First-principles data

We ran HISS on a near-interface V_O plus F for SiO2 on Si(001) (interface model 2) (0.8 Å into the Si from interface 1) (remark: one site in one model; shallow levels aren't counted; the passivant doesn't stay bonded at the defect) and found that its stable charge state q for EF = EV (Si) is 1 e and its charge state of lowest formation energy at the Si conduction band minimum is -1 e.
We ran TASK on an O vacancy with added F near the interface of HfO2/SiO2 on Si(001) (model 2) (0.0 Å into the Si from interface 1, the upper (001) face of Si against SiO2) (remark: one site in one model; shallow levels aren't counted) and found that its stable charge state q for EF = EV (Si) is 1 e and its charge state of lowest formation energy at the Si conduction band minimum is -1 e.